Calculated properties

compound	method	remark	energy change on exchange with a surface atom [eV]
single Pt atom adsorbed on Au(100)	r2SCAN+rVV10	-	-0.438
single Fe atom adsorbed on Cu(110)	r2SCAN+rVV10	the adatom is metastable, as it's lower once it enters or rearranges the surface	-0.003
single Hf atom adsorbed on Mo(211)	r2SCAN+rVV10	the slab's magnetism may be an artefact	-0.130
single Co adatom on Al(111) with 0.25 ML Mn substituted into the top layer	PBEsol	the adatom is metastable, as it's lower once it enters or rearranges the surface; the adatom is partly embedded, or the surface buckles under it; functionals disagree on its spin; the added element's arrangement is assumed	-0.370